First-principles data

the aqueous cleavage of the Hf-N bond of Hf(OH)3-NH2 (a cluster model of the oxidised surface of a nitride of Hf) by HF, 3 further explicit waters, etchant at 1 mol/L, a path on which the metal first binds the new group | ωB97M-V/C-PCM//B3LYP-D4 (remark: this method missed its lab check; the change with temperature is unreliable; the metal has fewer neighbors than in many solids, so may react far more easily than its film; the metal may hold too few waters; ωB97M-V's barriers on metals are below measured ones) | log10 of the reaction rate per bond in 1/s from the Eyring equation at 80 °C with 1 M etchant 4.4
the aqueous cleavage of the Al-O bond of [Al(OH)3-OSi(OH)3]⁻ (a cluster model of a silicate of Al) by HF2⁻, 3 further explicit waters, etchant at 1 mol/L, a path on which the metal first binds the new group | ωB97M-V/C-PCM//B3LYP-D4 (remark: this method missed its lab check; the change with temperature is unreliable; continuum solvation is poor at so high a charge; the metal has fewer neighbors than in many solids, so may react far more easily than its film; the metal may hold too few waters; ωB97M-V's barriers on metals are below measured ones; forms with a further bridge, which can be much lower, were left out) | log10 of the reaction rate per bond in 1/s from the Eyring equation at 80 °C with 1 M etchant 6.4
acid hydrolysis of the Si-H bond of Si(GeH3)3-H (a cluster model of SiGe) with H3O⁺ in aqueous solution, 1 M etchant, +3 explicit H2O, direct reaction, no adduct formed | PBE0-D3(BJ)/SMD//B3LYP-D4 (remark: this method missed its lab check; the change with temperature is unreliable; probably too high, as the hydronium must stay beside the bond) | log10 of the reaction rate per bond in 1/s from the Eyring equation at 80 °C with 1 M etchant -8.6 | log10 of the reaction rate per bond in 1/s from the Eyring equation at 160 °C with 1 M etchant -6.3
aqueous GaCl2(H2O)-SbH2 + OH⁻ reaction (Ga–Sb cleavage, GaSb cluster model), 3 extra explicit H2O, [etchant] = 1 M, hydrolysis pathway | LC-ωPBE-D3(BJ)/SMD//B3LYP-D4 (remark: this method missed its lab check; the change with temperature is unreliable; the metal has fewer neighbors than in many solids, so may react far more easily than its film; the metal may hold too few waters; ωB97M-V's barriers on metals are below measured ones) | log10 of the reaction rate per bond in 1/s from the Eyring equation at 80 °C with 1 M etchant -2.6